Simulation summary

crystal & case & method & remark & E_IS relative to neutral DB + HF(g) [eV] & relative energy of the transition state (zero: separated neutral dangling bond and HF gas molecule) [eV] & final-state energy relative to the isolated neutral dangling bond and gas-phase HF [eV] & reaction energy ΔE_r with non-interacting reactants and non-interacting products [eV] \\
\hline
Si(110)/SiO2 system & Si dangling bond (backed by three Si, a centre of the Pb family) near the interface, 0.9 Å into the Si from interface 1, total charge 0, reaction: Si• + HF → Si-F + H & LC-ωPBE & one path at one site in one model; the released atom ends up bonded, not free; not checked against measurements & 0.16 & 1.37 & 0.08 & 0.18 \\